## gaseous ZnEt(NH2), name: amido(ethyl)zinc
binary-encounter-Bethe (BEB) theory on Hartree-Fock orbitals with an ωB97M-V threshold results
remark: not checked against measurements
total electron-impact ionization cross section Q_ion(10 eV): 0.164 Å²
total electron-impact ionization cross section Q_ion(12 eV): 0.692 Å²
total electron-impact ionization cross section Q_ion(15 eV): 1.75 Å²
total electron-impact ionization cross section Q_ion(20 eV): 4.07 Å²
total electron-impact ionization cross section Q_ion(30 eV): 7.45 Å²
total electron-impact ionization cross section Q_ion(50 eV): 10.4 Å²

## gaseous GaMeF, name: fluoro(methyl)gallium
binary-encounter-Bethe (BEB) theory on Hartree-Fock orbitals with an ωB97M-V threshold results
remark: not checked against measurements
total electron-impact ionization cross section Q_ion(10 eV): 0.182 Å²
total electron-impact ionization cross section Q_ion(12 eV): 0.403 Å²
total electron-impact ionization cross section Q_ion(15 eV): 0.834 Å²
total electron-impact ionization cross section Q_ion(20 eV): 2.12 Å²
total electron-impact ionization cross section Q_ion(30 eV): 4.11 Å²
total electron-impact ionization cross section Q_ion(50 eV): 5.99 Å²

## gaseous WCl5(NHMe), name: pentachloro(methylamido)tungsten
binary-encounter-Bethe (BEB) theory on Hartree-Fock orbitals with an ωB97M-V threshold results
remark: not checked against measurements; Hartree-Fock's electronic state may differ from DFT's
total electron-impact ionization cross section Q_ion(10 eV): 2.75e-05 Å²
total electron-impact ionization cross section Q_ion(12 eV): 0.279 Å²
total electron-impact ionization cross section Q_ion(15 eV): 2.43 Å²
total electron-impact ionization cross section Q_ion(20 eV): 7.90 Å²
total electron-impact ionization cross section Q_ion(30 eV): 15.7 Å²
total electron-impact ionization cross section Q_ion(50 eV): 22.2 Å²

## gaseous HfCpH3, name: (cyclopentadienyl)trihydridohafnium
binary-encounter-Bethe (BEB) theory on Hartree-Fock orbitals with an ωB97M-V threshold results
remark: not checked against measurements; Hartree-Fock's electronic state may differ from DFT's
total electron-impact ionization cross section Q_ion(10 eV): 0.0676 Å²
total electron-impact ionization cross section Q_ion(12 eV): 1.05 Å²
total electron-impact ionization cross section Q_ion(15 eV): 3.11 Å²
total electron-impact ionization cross section Q_ion(20 eV): 6.67 Å²
total electron-impact ionization cross section Q_ion(30 eV): 11.6 Å²
total electron-impact ionization cross section Q_ion(50 eV): 15.3 Å²

## gaseous Ti(SiH3)(OMe)3, name: trimethoxo(silyl)titanium
binary-encounter-Bethe (BEB) theory on Hartree-Fock orbitals with an ωB97M-V threshold results
remark: not checked against measurements; Hartree-Fock's electronic state may differ from DFT's
total electron-impact ionization cross section Q_ion(10 eV): 0.290 Å²
total electron-impact ionization cross section Q_ion(12 eV): 0.693 Å²
total electron-impact ionization cross section Q_ion(15 eV): 2.59 Å²
total electron-impact ionization cross section Q_ion(20 eV): 6.53 Å²
total electron-impact ionization cross section Q_ion(30 eV): 13.0 Å²
total electron-impact ionization cross section Q_ion(50 eV): 18.6 Å²

## gaseous NbCl2, name: niobium dichloride
binary-encounter-Bethe (BEB) theory on Hartree-Fock orbitals with an ωB97M-V threshold results
remark: not checked against measurements; Hartree-Fock's electronic state may differ from DFT's
total electron-impact ionization cross section Q_ion(10 eV): 0.206 Å²
total electron-impact ionization cross section Q_ion(12 eV): 0.543 Å²
total electron-impact ionization cross section Q_ion(15 eV): 2.01 Å²
total electron-impact ionization cross section Q_ion(20 eV): 4.85 Å²
total electron-impact ionization cross section Q_ion(30 eV): 8.18 Å²
total electron-impact ionization cross section Q_ion(50 eV): 10.6 Å²

## gaseous PH(NHMe)2, name: bis(methylamino)phosphine
binary-encounter-Bethe (BEB) theory on Hartree-Fock orbitals with an ωB97M-V threshold results
remark: not checked against measurements
total electron-impact ionization cross section Q_ion(10 eV): 0.310 Å²
total electron-impact ionization cross section Q_ion(12 eV): 1.08 Å²
total electron-impact ionization cross section Q_ion(15 eV): 2.36 Å²
total electron-impact ionization cross section Q_ion(20 eV): 5.25 Å²
total electron-impact ionization cross section Q_ion(30 eV): 9.65 Å²
total electron-impact ionization cross section Q_ion(50 eV): 13.3 Å²

## gaseous TeHPh, name: hydrido(phenyl)tellurium
binary-encounter-Bethe (BEB) theory on Hartree-Fock orbitals with an ωB97M-V threshold results
remark: not checked against measurements
total electron-impact ionization cross section Q_ion(10 eV): 0.805 Å²
total electron-impact ionization cross section Q_ion(12 eV): 2.21 Å²
total electron-impact ionization cross section Q_ion(15 eV): 4.51 Å²
total electron-impact ionization cross section Q_ion(20 eV): 8.35 Å²
total electron-impact ionization cross section Q_ion(30 eV): 13.6 Å²
total electron-impact ionization cross section Q_ion(50 eV): 17.5 Å²